Calculated properties

Formula; Space group; System; Functional; Remark; Result
monoclinic IGZO (InGaZnO4); No. 10; Rh_Ga center, ordered-cation model, N↑ − N↓ equivalent to 1 μB at q = +1 and 2 μB at q = 0; DD-r²SCAN; "from an extrapolated curve; such barriers missed their lab check, and real ones can be far lower"; classical thermal barrier for hole capture from the 1D configuration-coordinate model, starting charge state 0 0.13 eV
α-cristobalite SiO2(101) with 4.9 single silanols per nm²; -; "surface O atom (bonded to H and Si, and to Hf of the adsorbate; level with the adsorbate-free surface's top heavy atom) beside the adsorbed product of the step Hf-O-H* + SiH(NMe2)3 → Hf-O-SiH(NMe2)2* + HNMe2 (earlier: HfCl4 binds at O-H and loses Cl as HCl, then H2O replaces the grafted group's Cl with OH, releasing HCl (three times)), coverage 0.61 per nm²"; r²SCAN+rVV10; the product may have lower forms; "O-H bond distance 0.97 Å; O-Si bond distance 1.67 Å; length of the O-Hf bond to the adsorbed species 2.39 Å"